Zn2HgS2Te in Imm2
functional: r2SCAN meta-GGA
lattice parameter a: 4.051 Å
b: 12.44 Å
unit cell dimension c: 5.755 Å

SnBi2SrO6 in R3, substitutional In impurity at the Sn site, site fraction 1/4
functional: r2SCAN meta-GGA
lattice parameter a: 5.959 Å
unit cell dimension c: 15.44 Å
⟨d_NN⟩ (dopant site, 6-fold coordination): 2.224 Å
relative change in volume per atom: 1.206 %

Ti5B2Se in I4/mcm
functional: r2SCAN meta-GGA
lattice parameter a: 6.084 Å
unit cell dimension c: 11.50 Å

La2Pd2O5 in P42/m, Au substituting for Pd, 1 in 8
functional: HSE06 hybrid DFT
lattice parameter a: 6.705 Å
unit cell dimension c: 5.637 Å
⟨d_NN⟩ (dopant site, 4-fold coordination): 2.156 Å
relative change in volume per atom: 0.854 %

In3Ni2 in P-3m1, substitutional Cu impurity at the Ni site, site fraction 1/12
functional: r2SCAN meta-GGA
lattice parameter a: 4.383 Å
unit cell dimension c: 5.318 Å
⟨d_NN⟩ (dopant site, 11-fold coordination): 2.779 Å
relative change in volume per atom: 0.550 %

Ag2AuLa6 in P-3m1
functional: DFT (PBEsol)
lattice parameter a: 5.445 Å
unit cell dimension c: 10.11 Å
ρ_calc: 7.972 g cm⁻³
mean nearest-neighbor separation: 3.109 Å
minimum distance between any two atoms: 3.045 Å

Mg3BN3 in P4/mmm, substitutional Mn impurity at the Mg site (5-fold site), site fraction 1/24
functional: r2SCAN meta-GGA
lattice parameter a: 3.088 Å
unit cell dimension c: 7.825 Å
⟨d_NN⟩ (dopant site, 5-fold coordination): 2.228 Å
relative change in volume per atom: -0.041 %

ordered In0.5Ga0.5Se in Pmma, substitutional Pb impurity at the In site, site fraction 1/8
functional: r2SCAN+D3(BJ)
lattice parameter a: 16.68 Å
b: 3.897 Å
unit cell dimension c: 6.832 Å
⟨d_NN⟩ (dopant site, 4-fold coordination): 2.796 Å
relative change in volume per atom: 1.234 %

Nb4Ta3C2N5 in P3m1, substitutional Si impurity at the C site (site 1 of 2), doped with 16.7% silicon
functional: r2SCAN meta-GGA
lattice parameter a: 2.996 Å
unit cell dimension c: 20.27 Å
⟨d_NN⟩ (dopant site, 6-fold coordination): 2.388 Å
relative change in volume per atom: 2.281 %

Co3Fe4Mn in R-3m, substitutional Li impurity at the Mn site, site fraction 1/4
functional: r2SCAN meta-GGA
lattice parameter a: 8.030 Å
unit cell dimension c: 4.938 Å
⟨d_NN⟩ (dopant site, 8-fold coordination): 2.452 Å
relative change in volume per atom: -0.387 %

MoW5N6 in P3m1, substitutional Ta impurity at the W site (site 5 of 5), site fraction 1/20
functional: r2SCAN meta-GGA
lattice parameter a: 2.917 Å
unit cell dimension c: 19.11 Å
⟨d_NN⟩ (dopant site, 4-fold coordination): 2.078 Å
relative change in volume per atom: 0.466 %

wurtzite GaP in P63mc, Rh substituting for Ga, 1 in 18
functional: r2SCAN meta-GGA
lattice parameter a: 3.845 Å
unit cell dimension c: 6.285 Å
⟨d_NN⟩ (dopant site, 4-fold coordination): 2.283 Å
relative change in volume per atom: -0.534 %

AgKFr2F6 in Fm-3m
functional: r2SCAN meta-GGA
lattice parameter a: 9.297 Å

AuNi8 in I4/mmm
functional: r2SCAN meta-GGA
lattice parameter a: 7.583 Å
unit cell dimension c: 3.549 Å

ordered HfS0.75Se1.25 in Pm, substitutional Bi impurity at the Se site (site 2 of 5), site fraction 1/10
functional: r2SCAN+D3(BJ)
lattice parameter a: 6.425 Å
b: 3.671 Å
unit cell dimension c: 12.48 Å
⟨d_NN⟩ (dopant site, 3-fold coordination): 2.997 Å
relative change in volume per atom: 1.981 %

L12 Cu3Au in Pm-3m, substitutional Li impurity at the Cu site, site fraction 1/24
functional: r2SCAN meta-GGA
lattice parameter a: 3.737 Å
⟨d_NN⟩ (dopant site, 12-fold coordination): 2.654 Å
relative change in volume per atom: 0.064 %

Mg5ZnN4 in Pmmn
functional: r2SCAN meta-GGA
lattice parameter a: 6.704 Å
b: 7.053 Å
unit cell dimension c: 5.134 Å

BiNiLa in P6_3/mmc, substitutional Sb impurity at the Bi site, site fraction 1/12
functional: r2SCAN meta-GGA
lattice parameter a: 4.503 Å
unit cell dimension c: 17.06 Å
⟨d_NN⟩ (dopant site, 3-fold coordination): 2.525 Å
relative change in volume per atom: -0.395 %

ordered InP0.5Sb0.5 in P3m1, substitutional Si impurity at the P site, site fraction 1/9
functional: r2SCAN meta-GGA
lattice parameter a: 4.374 Å
unit cell dimension c: 7.316 Å
⟨d_NN⟩ (dopant site, 4-fold coordination): 2.594 Å
relative change in volume per atom: -0.009 %

MnWTa2 in Pmma
functional: r2SCAN meta-GGA
lattice parameter a: 4.465 Å
b: 3.143 Å
unit cell dimension c: 8.870 Å
ρ_calc: 16.02 g cm⁻³
mean nearest-neighbor separation: 2.660 Å
avg. distance from W to its 14 NNs: 2.933 Å

A15 IrNb3, substitutional Pt impurity at the Ir site, doped with 12.5% platinum
functional: r2SCAN meta-GGA
lattice parameter a: 5.152 Å
⟨d_NN⟩ (dopant site, 12-fold coordination): 2.898 Å
relative change in volume per atom: 0.199 %

VNi2Si3 in P-4m2, Mo substituting for V, 1 in 4
functional: r2SCAN meta-GGA
lattice parameter a: 3.788 Å
unit cell dimension c: 5.577 Å
⟨d_NN⟩ (dopant site, 4-fold coordination): 2.412 Å
relative change in volume per atom: 0.987 %

Sc3C2 in R-3c
functional: r2SCAN meta-GGA
lattice parameter a: 5.727 Å
unit cell dimension c: 16.10 Å

FeLa2LiO6 in R-3, substitutional S impurity at the O site, site fraction 1/24
functional: r2SCAN meta-GGA
remark: not the ground state
lattice parameter a: 5.515 Å
unit cell dimension c: 13.25 Å
⟨d_NN⟩ (dopant site, 2-fold coordination): 2.188 Å
relative change in volume per atom: 3.975 %

Cu4NiIr in P4/mmm
functional: r2SCAN meta-GGA
lattice parameter a: 2.596 Å
unit cell dimension c: 10.54 Å
ρ_calc: 11.80 g cm⁻³
mean nearest-neighbor separation: 2.504 Å
minimum distance between any two atoms: 2.462 Å

PtCo2Fe9 in P4/mmm, substitutional Ni impurity at the Co site, site fraction 1/4
functional: DFT (PBEsol)
lattice parameter a: 3.998 Å
unit cell dimension c: 8.667 Å
⟨d_NN⟩ (dopant site, 8-fold coordination): 2.439 Å
relative change in volume per atom: 0.054 %

NaO2Cl in C2/c, Br substituting for Cl, 1 in 6
functional: HSE06 hybrid DFT
lattice parameter a: 6.585 Å
b: 6.597 Å
unit cell dimension c: 6.496 Å
⟨d_NN⟩ (dopant site, 2-fold coordination): 1.714 Å
relative change in volume per atom: 0.919 %

TiSi3O8 in P2/m, substitutional N impurity at the O site (site 4 of 4), doped with 12.5% nitrogen
functional: r2SCAN meta-GGA
lattice parameter a: 4.314 Å
b: 2.755 Å
unit cell dimension c: 8.677 Å
⟨d_NN⟩ (dopant site, 3-fold coordination): 1.827 Å
relative change in volume per atom: 1.841 %

TaTi5C5 in P-1
functional: r2SCAN meta-GGA
lattice parameter a: 4.349 Å
b: 5.330 Å
unit cell dimension c: 6.158 Å

CuSrAs in I4_1md
functional: r2SCAN meta-GGA
lattice parameter a: 4.278 Å
unit cell dimension c: 14.64 Å

GaRhHfMg in F-43m, substitutional Zn impurity at the Ga site, site fraction 1/8
functional: r2SCAN meta-GGA
lattice parameter a: 6.437 Å
⟨d_NN⟩ (dopant site, 8-fold coordination): 2.772 Å
relative change in volume per atom: -0.180 %

PtPdGe in P3m1
functional: r2SCAN meta-GGA
lattice parameter a: 4.052 Å
unit cell dimension c: 6.817 Å
ρ_calc: 12.82 g cm⁻³
mean nearest-neighbor separation: 2.498 Å
minimum distance between any two atoms: 2.483 Å